Computed values

Q: What does r2SCAN+rVV10 give for trigonal Ni2AgIn2 (No. 164) (remark: doubtful: it includes the strain energy of another functional's geometry)?
A: The E_f is -0.03 eV atom⁻¹.

Q: What does HSE06 give for monoclinic BaZn2Al2Ga3 (No. 8) (remark: doubtful: it includes the strain energy of another functional's geometry)?
A: The E_f is -0.22 eV atom⁻¹.

Q: What does HSE06 give for MgCo (Fd-3m) (remark: doubtful)?
A: The E_f is -0.06 eV atom⁻¹.

Task: estimate the HSE06 result for rhombohedral Zr4Se7S (No. 160).
Answer: E_f -1.57 eV atom⁻¹

Task: estimate the PBEsol result for MoCo3SiGe3 (P1).
Answer: E_f -0.26 eV atom⁻¹

Task: estimate the HSE06 result for rhombohedral In2Ga2S3Se3 (No. 146).
Answer: E_f -0.55 eV atom⁻¹

Q: What does vdW-DF-cx give for Ca10LiIn (P-1) (remark: doubtful: it includes the strain energy of another functional's geometry)?
A: The E_f is -0.08 eV atom⁻¹.

Task: estimate the PET-OMat-S (machine-learned potential) result for In6Al2N4AsP3 (Cm).
Answer: E_f -0.09 eV atom⁻¹

Task: estimate the PBEsol result for triclinic Zn4HgSeTe4 (No. 1).
Answer: E_f -0.37 eV atom⁻¹

Task: estimate the PBEsol result for CdAl4Sb2As2Se (Pm).
Answer: E_f -0.31 eV atom⁻¹

Q: What does LDA give for Sr2AuN (R3m) (remark: doubtful: it includes the strain energy of another functional's geometry)?
A: The E_f is -0.73 eV atom⁻¹.

Q: What does PBEsol give for orthorhombic Al5AsTeSe3 (No. 44)?
A: The E_f is -0.39 eV atom⁻¹.

Task: estimate the r2SCAN result for monoclinic Y4PdNi (No. 15).
Answer: E_f -0.40 eV atom⁻¹

Q: What does MACE-MPA-0 (machine-learned potential) give for monoclinic Mo2Co3Rh3 (No. 6)?
A: The E_f is -0.11 eV atom⁻¹.

Q: What does SOGGA give for monoclinic Mo2Sb3 (No. 12)?
A: The E_f is -0.06 eV atom⁻¹.

Q: What does MS-B86bl give for trigonal In4GaB3Sb8 (No. 156) (remark: doubtful: the cell isn't fully relaxed)?
A: The E_f is 0.30 eV atom⁻¹.

Q: What does LDA give for tetragonal CsLiCl2 (No. 129) (remark: doubtful: it includes the strain energy of another functional's geometry)?
A: The E_f is -2.09 eV atom⁻¹.

Task: estimate the PET-MAD-S 1.6+D3(BJ) (machine-learned potential) result for orthorhombic AtBr3 (No. 36) (remark: doubtful: it relaxed to a cell whose proportions differ from the given one's by over 8%).
Answer: E_f -0.38 eV atom⁻¹

Q: What does PBEsol give for Ba7PbSi4O16 (Pm)?
A: The E_f is -2.93 eV atom⁻¹.

Task: estimate the BEEF-vdW result for rhombohedral Y8Ge3Se5 (No. 166) (remark: doubtful: it includes the strain energy of another functional's geometry).
Answer: E_f -1.51 eV atom⁻¹

Task: estimate the LDA result for monoclinic Pb6STeSe4 (No. 8) (remark: doubtful: it includes the strain energy of another functional's geometry).
Answer: E_f -0.56 eV atom⁻¹

Q: What does MACE-MPA-0 (machine-learned potential) give for orthorhombic ZrPt4HgAu3 (No. 42)?
A: The E_f is -0.27 eV atom⁻¹.

Task: estimate the HSE06 result for cubic ZrCu4Al (No. 216).
Answer: E_f -0.17 eV atom⁻¹

Q: What does r2SCAN+rVV10 give for Fe2Co2PtNi (P-3m1) (remark: doubtful: it includes the strain energy of another functional's geometry)?
A: The E_f is -0.16 eV atom⁻¹.